Calculated properties

hydroxyl-terminated α-Al2O3(0001) (15.3 μ-OH/nm²), band of the bend of CH bonded to two C and Ru (mixed with the wag of CH2 bonded to two C; the 3rd highest in wavenumber of 7 such; one mode per cell) at the reacting site after the step Ru(chd)(CO)3 → Ru(chd)(CO)2* + CO (chd = 1,3-cyclohexadiene), 1.4 nm² cell | r²SCAN+rVV10 (remark: not checked against measurements; the product may have lower forms) | IR band intensity per simulation cell (electric field along the surface normal): 0.4 km/mol
2H-molybdenum(IV) selenide [P63/mmc, no. 194], Ar_{i} | r²SCAN+rVV10 | r_min(Ar–Se), charge state q = 0: 2.76 Å
SiClI2* → SiClI* + I* on the Ni/Si-terminated NiSi(010) surface (lattice parameters b < a < c) | harmonic transition-state theory on rev-vdW-DF2 (remark: this method missed its lab check on barriers; the barrier may be too low, as DFT didn't follow the whole path) | log10 of the forward rate constant in s⁻¹ at 200 °C: 12.0 | log10 of the forward rate constant in s⁻¹ at 300 °C: 12.1 | log10 of the forward rate constant in s⁻¹ at 400 °C: 12.1 | log10 of the backward rate constant in site⁻¹ s⁻¹ at 300 °C and unit coverages: 4.0
anatase TiO2 [I41/amd], Bi on Ti's site, net spin 0 μB at charge +1 and 1 μB at charge 0 | HSE06 hybrid DFT (remark: one charge is never the lowest (negative U); such values missed their lab check) | energy released on relaxing charge state +1 from the equilibrium geometry of charge state 0 to its own: 1.04 eV | Huang–Rhys factor on the q = +1 potential energy surface, starting from the q = 0 structure: 16 | energy of the effective phonon mode at charge +1, 1D configuration coordinate for the +1/0 transition: 59 meV | energy released on relaxing charge state 0 from the equilibrium geometry of charge state +1 to its own: 0.99 eV | Huang–Rhys factor on the q = 0 potential energy surface, starting from the q = +1 structure: 16 | energy of the effective phonon mode at charge 0, 1D configuration coordinate for the +1/0 transition: 54 meV
CH2 on N's site in free-standing monolayer h-BN | r²SCAN+rVV10 | preferred charge state when the Fermi level lies at the middle of the band gap: -1 e
hafnium orthosilicate [I41/amd, no. 141], Sc_{Hf}, charge 0, spin 1/2, about C1 symmetry, nucleus: O with 1 Si at 1.59 Å, 1 Hf at 2.16 Å and 1 Sc at 2.31 Å, 2.52 Å from the atom with the most spin | HSE06 hybrid DFT (remark: a lower, rearranged state exists) | integrated p spin density inside the atomic PAW sphere: 0.053 electrons
IrSi [Pnma], S migration by the interstitial mechanism, on the way S takes a site of Si and pushes that atom out, at the highest saddle for diffusion within the (100) plane, S next to 3 Si and 2 Ir, host Si displaced off the lattice sites | r2SCAN meta-GGA | minimum S-Si distance: 2.15 Å | minimum S-Ir distance: 2.23 Å | d(S–V_Si) with the vacancy at the nearest ideal Si site: 0.85 Å
dissociation of adsorbed MoO2I2 into adsorbed MoO2I and I on H-precovered Mo(321) (10.8 H atoms per nm²), 1.11 nm² cell | r²SCAN+rVV10//rev-vdW-DF2 (remark: the same calculation in rev-vdW-DF2 missed its lab check on clean surfaces' barriers; the layer rearranges into a higher form than its reference, and a lower one may exist) | transition-state level on the energy profile, with the gas-phase reactant as zero: -5.73 eV | coverage-induced shift of the transition-state energy from its clean-surface value, both relative to the gas phase: 1.91 eV
hafnium diboride [P6/mmm, no. 191], silicon diffusing by the vacancy mechanism, on Hf's site, paired with a vacancy of Hf | RPBE on r²SCAN geometries (remark: not checked against measurements; activation energies built on it missed their lab check) | in-plane migration barrier, (001) plane: 4.49 eV | upper-bound activation energy for migration in three dimensions: 7.99 eV | highest transition-state energy among the impurity hops, referenced to the ground-state impurity–vacancy complex: 4.49 eV
thermal ALD of Al3Ta on its own Al-terminated (110) face with Ta(N(CH3)2)5 in the first half-cycle and Al(C2H5)3 in the second, doses: 10 Pa for 2 s then 100 Pa for 10 s, with 5 s purges | a mean-field microkinetic model on r²SCAN+rVV10//rev-vdW-DF2 (worse than guessing on published processes) (remark: this model missed its lab check; the model has no sink for the precursor's carbon, so any that stays limits growth; the cycles deposit an excess of the co-reactant's metal, with solid AlN favoured; the co-reactant alone keeps depositing its own metal) | net number of Ta atoms deposited per unit area per cycle at 300 °C: 0.0074 atoms/nm²
amorphous indium-zinc oxide (1:3 In:Zn), O atom (bonded to 4 Zn; 3.24 Å from the defect) at an O vacancy with one H 2.4 Å away (charge -1; as H on metal; the missing O was bonded to 1 In and 3 Zn; the metals nearest to the vacant site are In at 1.7 Å, Zn at 1.8 Å, Zn at 2.0 Å, Zn at 2.3 Å and In at 3.3 Å) | HSE06 on r²SCAN geometries (remark: such values missed their lab check; a learned potential made the glass; it may ionize in a larger cell; metals trap two of the electrons, and in HSE06 such forms are almost never as stable as charge +1) | ¹⁷O QCC (C_Q): 2.16 MHz
reaction H2* → 2 H* on Ni-terminated δ-Ni2Si(100) (axes b < a < c) precovered with 11.5 H per nm², 1.05 nm² cell | harmonic transition-state theory on r²SCAN+rVV10//rev-vdW-DF2 (remark: the same calculation in rev-vdW-DF2 missed its lab check on clean surfaces' barriers) | log10 of the forward rate constant in s⁻¹ at 200 °C: 8.2 | log10 of the forward rate constant in s⁻¹ at 300 °C: 9.1 | log10 of the forward rate constant in s⁻¹ at 400 °C: 9.7 | log10 of the backward rate constant in site⁻¹ s⁻¹ at 300 °C and unit coverages: 13.0 | log10 of the reactive sticking coefficient at 300 °C, neglecting site blocking by the layer: -2.5
cadmium-doped wurtzite ZnO (8.33% of cation sites), (0001) film at +2% biaxial strain, one quasi-random Zn44Cd4O48 cell | r²SCAN+rVV10 | mean basal-plane Born effective charge of Zn (⊥ c): 2.13 e | mean Born dynamical charge of Zn along [0001] or [001] (c axis): 2.13 e | mean basal-plane Born effective charge of Cd (⊥ c): 2.22 e | mean Born dynamical charge of Cd along [0001] or [001] (c axis): 2.24 e | mean basal-plane Born effective charge of O (⊥ c): -2.14 e | mean Born dynamical charge of O along [0001] or [001] (c axis): -2.14 e
zinc-blende ZnTe, V_{Zn}, in its lowest form at each charge | HSE06 hybrid DFT (remark: not checked against measurements) | P_min (q = -1, E_F at VBM), lowest principal value of the elastic dipole tensor P_ij (P > 0 for expansion): -8.0 eV | middle eigenvalue of the elastic dipole tensor, charge state -1, E_F at the valence band maximum (positive for lattice expansion): -3.2 eV | maximum eigenvalue of the elastic dipole tensor P_ij for q = -1 and E_F = E_VBM (positive = expansive): -3.2 eV
C [Fd-3m], Li on C's site, net spin 3 μB at charge 0 and 2 μB at charge -1 | HISS (remark: the spin is unsure; a lower electronic state was found; such values missed their lab check) | vertical photoluminescence energy for electron capture at charge 0: 2.93 eV | vertical optical transition energy for electron ionization at q = -1: 3.50 eV | vertical optical emission energy, defect to valence band, charge -1 before capture: 2.52 eV | E_abs for hole photoemission to the valence band from q = 0 (vertical): 3.09 eV
amorphous SiO2 surface with 1.4 free OH/nm², etch step (*O)3Si(OH) + HF(g) + NH3(g) → (*O)3SiF + H2O(g) + NH3(g) (HF replacing OH, with NH3 as the proton's relay), at the Si that starts bonded to O at 1.62, O at 1.63, O at 1.65 and O at 1.66 Å, whose 1.62 Å bond breaks, 1.45 nm² cell | transition-state theory on HSE06-D3(BJ)//r²SCAN+rVV10 with a ωB97M-V cluster correction (remark: r2SCAN+rVV10 missed its lab check on barriers; a lower path may exist; one patch of a glass that a learned potential made; one site of one small amorphous model; the products lie above the transition state; the surface is metastable, as it has a lower form) | log10(k/s⁻¹) for barrier crossing from the adsorbed state at 25 °C: 2.0 | log10(k/s⁻¹) for barrier crossing from the adsorbed state at 250 °C: 7.0 | log10(k/s⁻¹) for barrier crossing from the adsorbed state at 600 °C: 9.7